Task: estimate the TM result for NbRuNiCu (space group Pmmm).
Answer: density of states within about 0.2 eV of the Fermi energy 0.312 states/eV per atom and mean Fermi speed 3.466 10⁵ m/s

Q: What does LDA give for MgHgO2 (space group R-3m)?
A: The E_form is -1.81 eV per atom.

Task: estimate the PET-OMat-S (machine-learned potential) result for LuFCl₂ (space group C2/c) (at 4 GPa).
Answer: cell volume per atom 18.6 Å3/atom

Task: estimate the GGA-PBEsol result for NiAlO₃ (space group R-3) (remark: without LO-TO splitting).
Answer: maximum zone-center phonon frequency (no LO-TO splitting) 663 cm-1

Task: estimate the LDA result for Sc₄In₂C (space group I4/mmm) (with the lattice vectors of Sc₄In₂O).
Answer: density of states within about 0.2 eV of the Fermi energy 1.122 states/eV per atom

Q: What does r²SCAN give for CaPdH₂ (space group R-3m)?
A: The cell volume per atom is 14.6 Å3/atom.

Task: estimate the r²SCAN result for wurtzite magnesium selenide (+3.6% biaxial strain parallel to (11-20)).
Answer: unit cell dimension a 4.299 Å, c-axis lattice parameter 7.050 Å, theoretical density 3.147 g/cm³, mean distance to the closest neighbouring atom 2.593 Å, shortest Se–neighbor distance in the first coordination shell 2.593 Å and maximum first-shell Se–neighbour separation r_max 2.628 Å
Experiment gives unstrained MgSe (hexagonal, P63mc) a = 4.145, c = 6.723 Å. Experiment gives unstrained MgSe (phase not stated) a density of 4.21 g/cm³.

Task: estimate the LDA result for KRbAgRhF₆ (space group F-43m).
Answer: birefringence Δn (ne − no) 0.000

Q: What does GGA-PBEsol give for SnSi₆C₇ (space group R3m)?
A: The compression modulus is 204 GPa.

Q: What does HSEsol give for ZrSi₂Ge (space group I4/mmm) (with the lattice vectors of ZrGa₂Ge)?
A: The density of states within about 0.2 eV of the Fermi energy is 0.471 states/eV per atom and the mean Fermi speed is 6.169 10⁵ m/s.

Task: estimate the HSE06 result for ZrWO4 (space group Pc).
Answer: minimum optical phonon frequency ω_min at the Γ point (imaginary modes negative) 114.6 cm-1

Q: What does B3PW91 give for HfSnO4 (space group C2/c)?
A: The calculated bandgap is 5.17 eV.

Q: What does HSE06 give for KTl2TaO4 (space group Cm) (-1% biaxial strain in the (001) plane)?
A: The calculated bandgap is 3.83 eV.

Q: What does LDA give for L12 MnPt₃ (space group Pm-3m) (remark: without LO-TO splitting)?
A: The maximum zone-center phonon frequency (no LO-TO splitting) is 211 cm-1.

Task: estimate the r²SCAN result for Sc₅InN₆ (space group Pmmm).
Answer: minimum optical phonon frequency ω_min at the Γ point (imaginary modes negative) 114.5 cm-1, average κL at room temperature 16.22 W/(m·K) and directionally averaged lattice thermal conductivity at room temperature without isotope scattering 16.23 W/(m·K)

Task: estimate the HSE06 result for Fr5CuO2Se (space group P4/mmm).
Answer: calculated min. direct gap 1.521 eV